First-principles data

* clean Al(111), ordered monolayer of the phosphonic acid C10H6F17O3P (R-PO(OH)2 → RPO3H* + ½ H2, R = 1H,1H,2H,2H-perfluorodecyl), coverage 2.9 molecules nm⁻², 1 per surface cell: optB88-vdW on rev-vdW-DF2 geometries (remark: not checked against measurements; noisy by about 0.05 eV) work function of the surface without the monolayer 4.20 eV
* bare Ir(111), ordered monolayer of the thiol C2H6S (R-SH → RS* + ½ H2, R = ethyl), 3.93 molecules per nm², 1 per cell: BEEF-vdW on rev-vdW-DF2 geometries (remark: not checked against measurements) work function of the surface without the monolayer 5.72 eV